Relaxed structures from a DFT study of interstitial H near the interface of Al2O3 on As-terminated GaAs(001)

They can include metastable forms and reference structures, such as a clean host or a free molecule. Learned potentials proposed many of the starting structures, and made any amorphous part.

A periodic cell (Al56As56Ga48H5O78, charge +1), relaxed in r2SCAN:
243
Lattice="11.3358 0 0 0 11.3358 0 -0.0883 -0.3394 31.3893" pbc="T T T"
H 8.8 2.683 0.019
As 9.888 3.742 0.14
As 3.597 3.573 0.285
As 1.137 6.573 0.292
As 7.51 7.346 0.307
As 6.817 0.256 0.389
As 0.866 0.4 0.379
As 10.312 10.039 0.579
H 6.297 1.671 0.739
H 0.088 5.548 0.65
As 4.857 10.149 0.713
Ga 8.518 5.434 1.529
Ga 11.261 2.468 1.727
Ga 2.711 5.336 1.736
Ga 0.056 8.137 1.823
Ga 5.257 2.897 1.893
Ga 5.881 8.212 1.895
Ga 2.769 11.057 1.884
Ga 8.534 10.976 2.082
As 7.09 4.02 3.052
As 4.242 6.778 3.087
As 1.345 3.885 3.192
As 9.879 6.746 3.165
As 4.17 1.182 3.268
As 9.91 1.178 3.309
As 1.466 9.527 3.269
As 7.147 9.558 3.461
Ga 8.428 2.598 4.633
Ga 11.278 5.32 4.603
Ga 5.647 5.385 4.559
Ga 2.747 2.559 4.702
Ga 2.874 8.113 4.655
Ga 0.009 10.999 4.651
Ga 5.636 11.058 4.681
Ga 8.548 8.089 4.752
As 4.239 3.973 6.023
As 1.405 6.712 6.022
As 1.387 1.082 6.085
As 7.058 1.145 6.053
As 9.865 3.957 6.063
As 7.046 6.719 6.081
As 4.228 9.598 6.056
As 9.948 9.581 6.076
Ga 5.63 2.548 7.467
Ga 11.285 2.504 7.474
Ga 2.816 5.344 7.485
Ga 8.459 5.331 7.518
Ga 0.023 8.15 7.468
Ga 5.648 8.189 7.477
Ga 2.812 11.001 7.502
Ga 8.492 11.018 7.458
As 4.239 1.109 8.874
As 9.887 1.087 8.895
As 1.386 3.912 8.876
As 7.044 3.918 8.91
As 4.226 6.778 8.887
As 9.905 6.765 8.872
As 1.403 9.563 8.893
As 7.075 9.601 8.874
Ga 2.81 2.503 10.307
Ga 8.463 2.499 10.322
Ga 11.296 5.329 10.294
Ga 5.645 5.368 10.308
Ga 2.812 8.17 10.335
Ga 8.487 8.171 10.299
Ga 5.669 11.039 10.297
Ga 11.3 10.966 10.297
As 1.392 1.046 11.676
As 4.229 3.957 11.7
As 9.842 3.959 11.713
As 1.384 6.719 11.715
As 7.085 6.754 11.73
As 4.242 9.625 11.69
As 9.87 9.573 11.734
As 7.086 1.081 11.754
Ga 11.25 2.458 13.012
Ga 5.685 2.579 13.104
Ga 11.259 8.095 13.114
Ga 5.681 8.231 13.08
Ga 2.833 11.017 13.142
Ga 2.799 5.322 13.165
Ga 8.446 5.342 13.244
Ga 8.489 10.987 13.215
As 1.356 3.776 14.429
As 9.95 1.099 14.536
As 4.257 1.201 14.479
As 4.286 6.823 14.494
As 1.379 9.503 14.454
As 7.034 9.55 14.613
As 7.032 3.9 14.679
As 9.904 6.737 14.664
Ga 11.224 5.04 15.9
Ga 2.826 8.186 15.915
Ga 0.109 10.982 15.898
Ga 5.658 11.144 15.899
Ga 2.794 2.503 15.987
Ga 5.482 5.32 16.017
Ga 8.53 2.436 16.075
Ga 8.534 8.231 16.12
As 1.912 6.072 17.001
As 3.701 10.205 17.142
As 9.572 10.156 17.135
As 1.848 0.617 17.389
As 3.695 4.353 17.431
As 7.033 1.033 17.538
As 10.129 3.585 17.49
As 7.048 6.69 17.489
H 5.935 2.119 17.709
H 1.419 6.3 18.416
Al 8.694 5.204 18.567
Al 10.039 9.837 19.398
Al 4.245 10.251 19.488
O 9.738 6.106 19.663
Al 6.398 7.385 19.71
O 10.903 8.324 19.942
O 5.071 8.724 20.008
O 5.312 0.276 20.084
O 8.184 4.33 20.133
O 8.41 10.125 20.112
O 2.241 7.49 20.217
O 2.578 10.304 20.164
Al 7.268 0.118 20.273
O 2.731 1.978 20.254
Al 1.481 0.561 20.389
O 5.476 3.236 20.41
O 5.134 6.246 20.439
Al 1.195 9.066 20.376
O 0.061 10.646 20.401
O 8.256 1.592 20.553
Al 4.445 1.782 20.564
O 0.261 1.953 20.59
O 0.356 4.622 20.599
Al 3.947 7.54 20.692
Al 7.243 3.059 20.796
O 2.843 4.677 20.789
Al 1.548 5.906 20.753
O 7.748 7.736 20.779
Al 1.536 3.259 20.912
Al 9.888 4.747 20.892
Al 9.595 7.413 20.892
Al 4.593 4.688 21.117
Al 9.986 1.651 21.268
Al 7.876 9.228 21.845
O 9.697 3.262 22.05
O 9.739 6.046 22.141
O 9.609 8.892 22.139
O 7.201 10.909 22.109
O 1.07 9.048 22.154
O 1.773 0.602 22.267
O 4.406 1.678 22.338
O 3.771 7.7 22.429
Al 10.939 10.113 22.366
O 10.148 0.396 22.488
O 1.327 6.361 22.48
O 7.007 2.895 22.579
O 4.843 4.52 22.838
O 1.485 3.428 22.861
Al 3.403 0.373 23.007
Al 2.075 7.903 22.997
O 4.137 10.223 22.968
O 6.687 8.507 23.159
Al 4.944 8.79 23.257
Al 5.452 2.587 23.437
Al 8.57 3.05 23.397
Al 1.346 1.786 23.545
Al 7.509 0.214 23.738
Al 1.316 5.043 23.657
Al 9.531 5.923 23.855
O 8.638 1.539 24.219
O 11.202 10.315 24.178
O 6.02 0.924 24.381
O 8.495 4.498 24.354
O 8.759 7.369 24.449
Al 10.046 0.397 24.506
O 2.742 1.123 24.484
O -0.031 1.793 24.592
Al 4.599 5.045 24.566
O 11.098 5.346 24.603
O 2.754 5.585 24.566
O 8.651 10.406 24.553
O 2.059 8.46 24.661
Al 6.739 7.65 24.807
O 4.962 3.314 24.939
O 4.928 8.219 24.931
O 6.282 5.917 25.017
Al 9.122 8.876 25.316
Al 0.781 9.501 25.384
Al 7.497 4.873 25.818
Al 3.489 8.991 25.793
Al 5.633 0.351 26.022
O 4.263 10.582 25.959
Al 2.865 0.527 26.163
O 7.578 8.499 26.248
Al 2.716 6.021 26.345
O 10.727 8.735 26.283
Al -0.01 1.962 26.364
Al 10.818 5.103 26.405
O 1.916 10.331 26.38
O 10.306 0.504 26.489
O 4.127 5.019 26.483
O 8.997 5.581 26.611
Al 4.725 3.372 26.709
O 4.458 1.512 26.838
O 1.707 1.847 26.816
O 10.632 3.458 26.947
O 1.111 5.607 26.939
O 6.986 0.08 27
O 6.556 3.82 26.962
O 3.151 7.664 26.951
Al 7.726 8.369 27.97
Al 11.106 8.675 28.099
Al 10.317 0.3 28.257
O 3.727 3.135 28.435
Al 8.831 5.611 28.388
Al 1.751 2.358 28.549
O 7.429 6.7 28.489
O 9.407 8.584 28.628
Al 6.921 0.104 28.731
Al 4.437 1.374 28.739
O 11.176 1.767 28.728
Al 6.806 3.543 28.726
O 10.537 5.477 28.709
O 1.021 7.597 28.676
Al 2.94 7.69 28.739
O 0.191 10.333 28.654
Al 10.558 3.528 28.945
O 8.497 3.958 28.9
Al 1.031 5.724 28.87
O 5.101 -0.27 28.98
O 6.204 1.925 29.041
O 8.812 -0.003 29.123
O 2.651 0.884 29.085
O 1.062 3.882 29.124
O 2.887 5.885 29.071
O 7.094 9.483 29.189
O 4.821 7.76 29.272
O 5.66 4.842 29.395
O 2.914 9.405 29.364
Al 1.74 10.735 29.536
Al 3.896 4.492 29.615
Al 6.096 6.559 29.72
Al 4.727 9.515 29.718
Al 8.769 9.718 29.962

A periodic cell (Al56As56Ga48H5O78, charge -1), relaxed in r2SCAN:
243
Lattice="11.3358 0 0 0 11.3358 0 -0.0883 -0.3394 31.3893" pbc="T T T"
As 1.816 1.256 0.029
H 8.755 2.674 0.058
As 9.892 3.687 0.103
As 7.311 7.066 0.21
As 1.125 6.572 0.275
As 10.198 10.098 0.315
As 6.672 0.621 0.426
As 4.604 4.526 0.549
H 0.084 5.573 0.716
As 4.953 10.201 0.738
Ga 0.114 2.355 1.51
Ga 5.57 2.554 1.634
Ga 8.597 5.338 1.572
Ga 11.323 8.32 1.628
Ga 2.93 11.257 1.737
Ga 2.772 5.422 1.759
Ga 8.503 11.01 1.845
Ga 5.888 8.26 1.898
As 7.127 3.956 3.021
As 9.973 1.167 3.122
As 1.39 3.89 3.082
As 9.945 6.821 3.069
As 4.249 6.893 3.134
As 1.509 9.682 3.051
As 4.272 1.252 3.268
As 7.222 9.618 3.38
Ga 8.571 2.622 4.515
Ga 0.021 5.37 4.481
Ga 5.7 5.403 4.465
Ga 0.058 11.056 4.504
Ga 2.806 2.617 4.62
Ga 2.889 8.315 4.565
Ga 5.705 11.106 4.618
Ga 8.607 8.137 4.669
As 1.457 6.81 5.916
As 1.426 1.131 6
As 7.161 1.192 5.975
As 4.287 4.026 5.968
As 9.954 4.007 5.985
As 7.092 6.761 6.001
As 10.017 9.637 5.992
As 4.277 9.694 6.029
Ga 0.012 2.554 7.399
Ga 5.7 2.587 7.376
Ga 2.862 5.425 7.389
Ga 8.516 5.373 7.423
Ga 0.067 8.202 7.389
Ga 5.691 8.23 7.399
Ga 2.848 11.083 7.445
Ga 8.556 11.063 7.383
As 9.943 1.138 8.84
As 4.291 1.175 8.824
As 1.44 3.977 8.81
As 7.096 3.967 8.845
As 4.27 6.83 8.835
As 9.949 6.812 8.81
As 1.444 9.617 8.838
As 7.123 9.647 8.81
Ga 2.858 2.57 10.248
Ga 0.001 5.375 10.231
Ga 5.687 5.41 10.247
Ga 8.527 8.214 10.236
Ga 0.005 11.014 10.244
Ga 5.71 11.082 10.231
Ga 8.506 2.543 10.258
Ga 2.851 8.222 10.275
As 1.433 1.101 11.628
As 4.282 9.672 11.646
As 7.125 1.124 11.706
As 4.27 4.008 11.668
As 9.882 4.002 11.669
As 1.419 6.768 11.671
As 7.124 6.8 11.684
As 9.905 9.617 11.692
Ga 11.281 2.495 12.974
Ga 5.717 8.273 13.038
Ga 5.721 2.614 13.063
Ga 2.827 5.37 13.125
Ga 11.291 8.137 13.075
Ga 2.864 11.062 13.094
Ga 8.481 5.382 13.198
Ga 8.518 11.025 13.174
As 4.289 1.237 14.447
As 1.375 3.822 14.4
As 1.404 9.553 14.424
As 9.973 1.135 14.511
As 4.319 6.87 14.462
As 7.063 3.939 14.645
As 9.931 6.779 14.637
As 7.059 9.593 14.593
Ga 5.674 -0.153 15.889
Ga 2.817 2.539 15.945
Ga 11.239 5.078 15.886
Ga 2.85 8.228 15.881
Ga 0.136 11.029 15.885
Ga 5.509 5.357 15.985
Ga 8.544 2.467 16.054
Ga 8.56 8.27 16.103
As 1.942 6.11 16.969
As 9.608 10.185 17.145
As 3.704 10.253 17.143
As 1.869 0.675 17.373
As 3.721 4.382 17.397
As 7.038 1.073 17.537
As 10.132 3.62 17.483
As 7.071 6.713 17.479
H 5.942 2.162 17.696
H 1.484 6.361 18.386
Al 8.668 5.187 18.602
Al 9.985 9.843 19.428
Al 4.188 10.287 19.506
O 9.704 6.074 19.713
Al 6.331 7.409 19.674
O 10.825 8.321 19.963
O 5.015 8.758 20.005
O 5.276 0.294 20.132
O 8.344 10.113 20.124
O 8.141 4.3 20.171
O 2.156 7.46 20.245
O 2.521 10.295 20.213
Al 7.218 0.111 20.319
O 5.03 6.277 20.304
O 2.684 1.934 20.382
Al 1.122 9.043 20.412
Al 1.433 0.535 20.543
O 5.419 3.235 20.518
O 0.012 10.634 20.456
O 8.206 1.575 20.608
Al 4.399 1.773 20.686
O 0.217 1.925 20.687
O 0.307 4.589 20.687
Al 3.879 7.57 20.678
O 2.789 4.63 20.807
Al 1.509 5.867 20.832
O 7.675 7.714 20.779
Al 7.194 3.047 20.872
Al 9.533 7.392 20.921
Al 1.492 3.232 21.027
Al 9.841 4.724 20.956
Al 4.548 4.757 21.12
Al 9.936 1.617 21.346
Al 7.797 9.185 21.867
O 9.63 3.232 22.107
O 9.696 6.035 22.184
O 9.53 8.862 22.157
O 0.994 9.008 22.188
O 7.156 10.881 22.154
O 1.709 0.588 22.409
O 3.697 7.754 22.407
Al 10.863 10.064 22.434
O 10.07 0.342 22.545
O 4.374 1.591 22.457
O 1.312 6.319 22.553
O 6.957 2.811 22.656
O 4.811 4.999 22.778
O 1.47 3.406 22.976
Al 2.024 7.882 23.039
O 4.114 10.22 23.063
Al 3.312 0.322 23.163
O 6.623 8.488 23.184
Al 4.879 8.759 23.3
Al 8.535 3.009 23.478
Al 5.56 2.203 23.575
Al 1.337 1.78 23.729
Al 7.526 0.099 23.8
Al 1.304 5.035 23.78
Al 9.517 5.907 23.91
O 11.14 10.241 24.235
O 8.582 1.481 24.277
O 8.475 4.486 24.376
O 6.036 0.736 24.537
Al 4.603 5.08 24.497
O 8.7 7.351 24.453
Al 10.021 0.352 24.593
O 8.634 10.34 24.616
O 2.699 1.037 24.661
O 11.224 1.764 24.665
O 5.012 3.319 24.743
O 11.067 5.349 24.677
O 2.758 5.56 24.657
O 1.991 8.411 24.699
Al 6.679 7.636 24.845
O 4.867 8.213 24.972
O 6.254 5.915 25.093
Al 9.071 8.806 25.376
Al 0.691 9.404 25.454
Al 7.528 4.911 25.851
Al 3.4 8.947 25.877
Al 5.61 0.2 26.221
O 4.181 10.529 26.186
O 7.513 8.498 26.266
O 10.622 8.665 26.368
O 1.822 10.221 26.43
O 10.237 0.436 26.512
Al 2.724 0.474 26.469
Al 11.232 1.959 26.471
Al 4.937 3.283 26.494
O 4.135 4.812 26.516
Al 10.763 5.097 26.526
Al 2.745 5.862 26.468
O 8.969 5.676 26.62
O 1.621 1.979 26.804
O 6.673 3.682 26.84
O 4.542 1.57 26.875
O 10.438 3.431 26.961
O 1.113 5.475 26.965
O 3.131 7.557 26.983
O 6.947 -0.131 27.213
Al 7.604 8.357 27.993
Al 10.965 8.496 28.211
Al 10.274 0.216 28.267
Al 8.798 5.845 28.421
O 7.168 6.674 28.36
O 2.604 0.533 28.479
Al 1.693 2.259 28.643
O 10.514 5.448 28.61
O 11.131 1.694 28.652
Al 6.8 3.514 28.663
O 0.971 7.491 28.68
O 9.294 7.96 28.689
O 0.027 10.188 28.69
Al 4.394 1.308 28.757
Al 2.857 7.599 28.768
O 3.444 2.846 28.867
Al 10.437 3.529 28.928
O 8.416 4.132 28.91
Al 0.993 5.614 28.906
Al 6.863 0.041 28.976
O 6.158 1.911 29.012
O 2.85 5.762 29.019
O 5.518 4.724 29.104
O 5.041 10.997 29.09
O 8.743 0.326 29.185
O 0.927 3.804 29.158
O 4.704 7.724 29.311
O 2.78 9.292 29.436
O 7.229 9.403 29.353
Al 1.65 10.669 29.492
Al 5.894 6.404 29.591
Al 3.82 4.36 29.678
Al 4.543 9.464 29.818
H 8.964 0.269 30.135
Al 8.433 8.6 30.53

A periodic cell (Al56As56Ga48H5O78, charge +1), relaxed in HSE06:
243
Lattice="11.3358 0 0 0 11.3358 0 -0.0883 -0.3394 31.3893" pbc="T T T"
As 9.878 3.736 0.122
As 3.609 3.54 0.259
As 1.112 6.53 0.271
As 7.526 7.349 0.317
As 0.859 0.395 0.382
H 0.062 5.511 0.647
As 10.319 10.042 0.556
As 4.835 10.152 0.74
As 6.529 0.571 0.926
Ga 8.487 5.396 1.532
Ga 11.252 2.465 1.716
Ga 5.345 2.678 1.746
Ga 2.726 5.296 1.697
Ga 0.042 8.094 1.811
Ga 5.876 8.189 1.893
Ga 2.748 11.024 1.903
Ga 8.553 10.927 2.084
As 7.045 3.96 3.014
As 4.229 6.753 3.066
As 1.343 3.875 3.175
As 9.856 6.718 3.155
As 4.118 1.172 3.291
As 9.908 1.161 3.301
As 1.433 9.495 3.263
As 7.127 9.541 3.466
Ga 5.636 5.342 4.523
Ga 8.405 2.586 4.608
Ga 11.268 5.298 4.592
Ga 2.861 8.084 4.643
Ga 2.717 2.546 4.714
Ga -0.004 10.979 4.651
Ga 5.597 11.048 4.682
Ga 8.537 8.065 4.753
As 7.044 1.128 6.042
As 4.225 3.96 6.017
As 1.39 6.691 6.018
As 1.363 1.064 6.093
As 9.848 3.934 6.05
As 7.021 6.688 6.063
As 4.208 9.571 6.053
As 9.931 9.565 6.075
Ga 5.618 2.533 7.46
Ga 11.261 2.486 7.477
Ga 2.805 5.327 7.484
Ga 8.445 5.314 7.507
Ga 0.011 8.134 7.465
Ga 5.635 8.163 7.47
Ga 2.798 10.983 7.502
Ga 8.472 11.004 7.456
As 4.228 1.093 8.873
As 9.868 1.071 8.902
As 1.372 3.894 8.876
As 7.032 3.903 8.908
As 9.892 6.748 8.868
As 4.213 6.761 8.891
As 1.389 9.547 8.897
As 7.058 9.581 8.872
Ga 2.799 2.489 10.309
Ga 8.448 2.487 10.328
Ga 11.285 5.315 10.295
Ga 5.635 5.353 10.311
Ga 2.8 8.156 10.34
Ga 8.477 8.156 10.299
Ga 5.657 11.024 10.298
Ga 11.287 10.953 10.302
As 1.382 1.033 11.684
As 4.219 3.941 11.707
As 9.831 3.949 11.721
As 1.374 6.705 11.723
As 7.078 6.739 11.734
As 4.229 9.614 11.697
As 9.858 9.56 11.741
As 7.074 1.065 11.762
Ga 11.242 2.449 13.019
Ga 5.676 2.567 13.113
Ga 11.249 8.083 13.12
Ga 5.677 8.221 13.082
Ga 2.793 5.31 13.174
Ga 2.823 11.008 13.155
Ga 8.481 10.977 13.227
Ga 8.437 5.33 13.255
As 1.349 3.766 14.442
As 4.25 1.19 14.496
As 4.286 6.812 14.498
As 1.37 9.492 14.466
As 9.944 1.09 14.551
As 7.027 9.539 14.625
As 7.028 3.884 14.693
As 9.896 6.729 14.677
Ga 11.216 5.034 15.911
Ga 2.822 8.171 15.916
Ga 0.099 10.969 15.914
Ga 5.652 11.131 15.914
Ga 2.786 2.494 16
Ga 5.481 5.31 16.023
Ga 8.529 2.426 16.098
Ga 8.53 8.225 16.134
As 1.921 6.059 16.999
As 3.68 10.202 17.147
As 9.537 10.177 17.144
As 1.849 0.6 17.404
As 3.687 4.352 17.434
As 10.13 3.581 17.512
As 7.047 6.679 17.501
As 7.03 1.018 17.559
H 5.933 2.103 17.739
H 1.455 6.321 18.414
Al 8.7 5.205 18.58
Al 10.036 9.841 19.405
Al 4.236 10.251 19.49
O 9.738 6.111 19.68
Al 6.394 7.386 19.719
O 10.9 8.332 19.945
O 5.061 8.72 20.004
O 5.302 0.276 20.088
O 8.189 4.336 20.146
O 8.41 10.13 20.118
O 2.235 7.484 20.236
O 2.572 10.299 20.172
Al 7.272 0.127 20.261
O 2.73 1.982 20.26
Al 1.483 0.563 20.395
O 5.48 3.237 20.419
Al 1.189 9.068 20.389
O 0.061 10.648 20.415
O 5.128 6.249 20.453
O 8.262 1.598 20.557
Al 4.444 1.784 20.567
O 0.264 1.955 20.601
O 0.362 4.627 20.615
Al 3.943 7.544 20.698
Al 7.251 3.063 20.801
O 2.846 4.674 20.806
Al 1.555 5.902 20.781
O 7.744 7.745 20.784
Al 1.536 3.259 20.927
Al 9.891 4.756 20.904
Al 9.591 7.421 20.901
Al 4.595 4.687 21.125
Al 9.988 1.658 21.274
Al 7.878 9.242 21.84
O 9.699 3.268 22.053
O 9.608 8.899 22.139
O 7.206 10.918 22.104
O 9.744 6.055 22.154
O 1.064 9.047 22.163
O 1.782 0.612 22.273
O 4.405 1.689 22.34
O 3.777 7.716 22.434
Al 10.936 10.12 22.363
O 10.151 0.404 22.493
O 1.338 6.365 22.501
O 7.013 2.907 22.58
O 4.849 4.512 22.845
O 1.483 3.435 22.876
Al 3.408 0.385 23.013
Al 2.083 7.912 23.001
O 4.131 10.231 22.988
O 6.691 8.524 23.164
Al 4.95 8.804 23.262
Al 5.452 2.61 23.427
Al 8.572 3.06 23.396
Al 1.35 1.791 23.546
Al 7.518 0.226 23.729
Al 1.321 5.05 23.676
Al 9.54 5.932 23.87
O 8.643 1.549 24.216
O 11.203 10.322 24.176
O 6.022 0.934 24.356
O 8.501 4.507 24.352
Al 10.051 0.406 24.496
O 2.742 1.133 24.488
O 8.765 7.38 24.458
O -0.024 1.793 24.594
Al 4.609 5.048 24.573
O 11.105 5.357 24.624
O 2.766 5.587 24.574
O 8.66 10.419 24.551
O 2.067 8.469 24.663
Al 6.75 7.666 24.808
O 4.985 3.321 24.943
O 4.94 8.238 24.935
O 6.29 5.933 25.011
Al 9.129 8.891 25.317
Al 0.788 9.512 25.375
Al 7.504 4.891 25.81
Al 3.494 9 25.787
Al 5.618 0.363 25.983
O 4.253 10.595 25.958
Al 2.862 0.533 26.165
Al 2.736 6.031 26.35
O 7.593 8.51 26.258
O 10.74 8.75 26.278
Al 0 1.971 26.36
Al 10.833 5.117 26.434
O 1.916 10.337 26.378
O 10.312 0.525 26.503
O 4.146 5.03 26.474
O 9.002 5.586 26.606
Al 4.744 3.384 26.71
O 4.47 1.517 26.829
O 1.712 1.849 26.824
O 6.987 0.057 26.925
O 1.135 5.622 26.944
O 10.653 3.464 26.955
O 6.571 3.843 26.957
O 3.174 7.676 26.952
Al 7.74 8.392 27.981
Al 11.133 8.693 28.087
Al 10.338 0.324 28.264
O 3.776 3.149 28.416
Al 8.841 5.623 28.379
O 7.453 6.727 28.502
Al 6.947 0.121 28.633
Al 1.75 2.356 28.558
O 9.43 8.609 28.612
Al 4.461 1.392 28.727
O 11.197 1.781 28.748
Al 6.821 3.566 28.715
O 10.556 5.49 28.669
O 1.046 7.619 28.675
Al 2.968 7.707 28.74
O 0.202 10.349 28.661
Al 10.584 3.546 28.942
O 8.507 3.982 28.9
Al 1.056 5.741 28.872
O 5.152 -0.243 29.001
O 6.251 1.926 28.99
O 8.813 0.031 29.117
O 2.676 0.891 29.075
O 1.084 3.896 29.113
O 2.914 5.903 29.078
O 7.136 9.532 29.208
O 4.851 7.793 29.285
O 5.68 4.858 29.396
O 2.942 9.425 29.373
Al 1.758 10.749 29.543
Al 3.916 4.491 29.617
Al 6.115 6.573 29.732
Al 4.75 9.546 29.735
Al 8.82 9.737 29.936
H 6.82 0.389 30.858
H 8.709 2.334 31.369

A periodic cell (Al56As56Ga48H5O78, net moment 1 μB), relaxed in HSE06:
243
Lattice="11.3358 0 0 0 11.3358 0 -0.0883 -0.3394 31.3893" pbc="T T T"
As 9.571 3.423 0.185
H 2.809 2.803 0.264
As 1.106 6.554 0.292
As 7.483 7.254 0.339
As 1.07 0.534 0.422
As 3.914 3.844 0.401
As 10.244 10.065 0.497
H 0.06 5.484 0.554
As 4.878 10.157 0.719
As 6.579 0.566 0.915
Ga 8.546 5.292 1.458
Ga 11.215 2.475 1.654
Ga 11.279 8.15 1.748
Ga 2.653 5.426 1.838
Ga 5.482 2.577 1.917
Ga 5.888 8.19 1.888
Ga 2.818 11.055 1.889
Ga 8.588 10.906 2.059
As 7.088 3.989 3.087
As 9.838 6.704 3.132
As 4.241 6.803 3.135
As 1.326 3.856 3.18
As 1.431 9.509 3.211
As 9.934 1.143 3.306
As 4.133 1.149 3.366
As 7.132 9.551 3.462
Ga 8.439 2.557 4.621
Ga 5.636 5.343 4.559
Ga 11.264 5.318 4.574
Ga 0.009 10.968 4.632
Ga 2.711 2.558 4.734
Ga 2.824 8.13 4.652
Ga 8.542 8.059 4.731
Ga 5.63 11.03 4.721
As 4.222 3.959 6.046
As 1.385 6.697 6.026
As 1.361 1.058 6.103
As 7.066 1.122 6.074
As 9.864 3.938 6.057
As 7.029 6.701 6.078
As 4.201 9.579 6.079
As 9.939 9.556 6.072
Ga 5.624 2.526 7.469
Ga 11.264 2.487 7.479
Ga 2.798 5.334 7.491
Ga 8.452 5.313 7.503
Ga 0.005 8.131 7.467
Ga 5.632 8.164 7.478
Ga 2.797 10.993 7.515
Ga 8.489 10.991 7.462
As 4.229 1.095 8.891
As 9.874 1.068 8.912
As 1.372 3.894 8.888
As 7.036 3.904 8.915
As 9.89 6.745 8.88
As 4.212 6.761 8.903
As 1.386 9.546 8.904
As 7.061 9.579 8.883
Ga 2.798 2.49 10.316
Ga 8.449 2.482 10.327
Ga 5.635 5.35 10.313
Ga 11.282 5.311 10.299
Ga 2.796 8.156 10.341
Ga 8.474 8.15 10.304
Ga 11.288 10.95 10.307
Ga 5.658 11.02 10.302
As 1.382 1.03 11.691
As 4.218 3.941 11.715
As 9.827 3.944 11.727
As 1.371 6.702 11.728
As 7.074 6.735 11.744
As 4.226 9.611 11.703
As 9.855 9.556 11.747
As 7.074 1.063 11.767
Ga 11.237 2.443 13.019
Ga 5.674 2.562 13.113
Ga 11.245 8.078 13.122
Ga 5.67 8.216 13.084
Ga 2.788 5.308 13.174
Ga 2.821 11.003 13.157
Ga 8.477 10.971 13.226
Ga 8.433 5.324 13.257
As 1.345 3.761 14.442
As 4.247 1.186 14.497
As 4.277 6.808 14.503
As 1.365 9.486 14.469
As 9.939 1.085 14.551
As 7.02 9.534 14.626
As 7.023 3.878 14.696
As 9.892 6.723 14.681
Ga 11.21 5.024 15.91
Ga 2.815 8.167 15.92
Ga 0.091 10.964 15.911
Ga 5.648 11.127 15.913
Ga 2.78 2.488 15.996
Ga 5.472 5.302 16.02
Ga 8.521 2.416 16.095
Ga 8.521 8.219 16.131
As 1.914 6.048 17
As 3.674 10.201 17.144
As 9.524 10.174 17.137
As 1.842 0.595 17.398
As 3.681 4.344 17.433
As 10.122 3.57 17.51
As 7.036 6.669 17.494
As 7.021 1.014 17.56
H 5.924 2.101 17.736
H 1.436 6.296 18.415
Al 8.685 5.191 18.57
Al 10.016 9.838 19.397
Al 4.223 10.252 19.487
O 9.726 6.099 19.662
Al 6.37 7.38 19.705
O 10.878 8.323 19.924
O 5.046 8.717 19.99
O 5.283 0.28 20.084
O 8.176 4.326 20.136
O 8.39 10.125 20.109
O 2.711 1.976 20.247
O 2.219 7.477 20.212
O 2.556 10.286 20.157
Al 7.252 0.121 20.266
Al 1.47 0.55 20.393
O 5.466 3.242 20.42
O 5.105 6.249 20.444
Al 1.17 9.058 20.368
O 0.049 10.636 20.394
O 8.236 1.593 20.567
Al 4.426 1.79 20.561
O 0.246 1.94 20.613
O 0.347 4.616 20.602
Al 3.923 7.547 20.688
Al 7.236 3.065 20.81
O 2.831 4.662 20.791
Al 1.543 5.892 20.756
O 7.721 7.736 20.766
Al 1.52 3.25 20.921
Al 9.876 4.745 20.894
Al 9.568 7.41 20.877
Al 4.577 4.69 21.128
Al 9.966 1.645 21.284
Al 7.853 9.226 21.836
O 9.681 3.261 22.053
O 9.717 6.05 22.131
O 9.582 8.874 22.113
O 1.042 9.03 22.141
O 7.18 10.903 22.096
O 1.79 0.591 22.257
O 4.387 1.708 22.333
O 3.753 7.718 22.421
Al 10.908 10.084 22.352
O 10.118 0.36 22.467
O 1.339 6.352 22.473
O 6.999 2.934 22.587
O 4.824 4.532 22.85
O 1.474 3.426 22.865
O 4.148 10.236 22.941
Al 3.417 0.384 23.01
Al 2.059 7.902 22.99
O 6.668 8.506 23.155
Al 4.929 8.796 23.257
Al 5.434 2.629 23.425
Al 8.56 3.067 23.41
Al 1.349 1.772 23.52
Al 7.485 0.218 23.721
Al 1.318 5.047 23.658
Al 9.529 5.947 23.85
O 8.624 1.533 24.188
O 11.15 10.258 24.163
O 5.99 0.94 24.33
O 8.506 4.52 24.364
O 8.755 7.387 24.45
Al 10.017 0.362 24.47
O 2.733 1.131 24.476
O -0.041 1.705 24.524
O 8.619 10.402 24.537
Al 4.594 5.062 24.591
O 11.106 5.398 24.57
O 2.737 5.583 24.59
O 2.036 8.459 24.646
Al 6.729 7.665 24.81
O 4.972 3.333 24.942
O 4.908 8.228 24.926
O 6.292 5.933 25.025
Al 9.111 8.888 25.33
Al 0.751 9.487 25.379
Al 7.527 4.91 25.84
Al 3.453 8.994 25.784
O 4.222 10.588 25.923
Al 5.576 0.364 25.956
Al 2.824 0.527 26.158
Al -0.054 1.948 26.278
O 7.566 8.5 26.251
O 10.711 8.754 26.301
Al 10.826 5.07 26.355
Al 2.693 6.018 26.38
O 1.897 10.318 26.353
O 10.283 0.496 26.494
O 4.127 5.037 26.477
O 9.038 5.611 26.636
Al 4.75 3.393 26.712
O 10.627 3.438 26.735
O 4.427 1.516 26.789
O 1.638 1.807 26.814
O 6.949 0.057 26.882
O 3.126 7.676 26.95
O 6.573 3.851 26.952
O 1.078 5.612 26.968
Al 7.711 8.368 27.976
Al 11.097 8.726 28.126
Al 10.278 0.335 28.274
O 3.842 3.16 28.399
Al 8.857 5.604 28.414
Al 1.555 2.294 28.547
O 7.444 6.705 28.502
Al 6.912 0.128 28.593
O 9.382 8.624 28.61
Al 4.428 1.398 28.676
Al 6.805 3.561 28.722
O 1.003 7.622 28.686
Al 2.924 7.723 28.745
O 0.19 10.387 28.682
O 11.089 1.822 28.78
O 8.471 3.984 28.924
O 10.531 5.43 28.863
Al 1.007 5.724 28.899
O 5.114 -0.233 28.966
O 2.645 0.934 29.044
O 6.227 1.917 28.951
O 2.874 5.899 29.029
O 8.738 -0.005 29.085
O 1.083 3.861 29.203
O 7.037 9.5 29.176
O 4.815 7.771 29.28
Al 10.522 3.56 29.371
O 5.655 4.864 29.377
O 2.937 9.44 29.367
Al 3.899 4.52 29.522
Al 1.761 10.775 29.592
Al 6.102 6.568 29.739
Al 4.777 9.536 29.706
Al 8.714 9.712 29.967
H 6.796 0.539 30.86
